{"compound": "monoclinic LuBe2F7", "space_group": "C2/m, #12", "method": "r²SCAN", "magnetic moment [μB/atom]": 0.00}
{"compound": "orthorhombic HeCoF3", "space_group": "Cmmm, #65", "method": "r²SCAN+U", "magnetic moment [μB/atom]": 0.00}
{"compound": "monoclinic RuOsTe4", "space_group": "P2/m, #10", "method": "r²SCAN", "magnetic moment [μB/atom]": 0.00}
{"compound": "Ba3Sn2O6(OH)2", "space_group": "P1", "method": "r²SCAN+rVV10", "magnetic moment [μB/atom]": 0.00}
{"compound": "trigonal Rb2CuRhCl6", "space_group": "P-3m1, #164", "method": "HSEsol", "magnetic moment [μB/atom]": 0.00}
{"compound": "tetragonal Cs2AgBiBr6", "space_group": "P4/mmm, #123", "method": "HSEsol", "magnetic moment [μB/atom]": 0.00}
{"compound": "Sc2Ni2SnTe", "space_group": "P-4m2", "method": "GGA-PBE", "magnetic moment [μB/atom]": 0.00}
{"compound": "hexagonal NaAgF2", "space_group": "P63/mmc, #194", "method": "r²SCAN", "magnetic moment [μB/atom]": 0.00}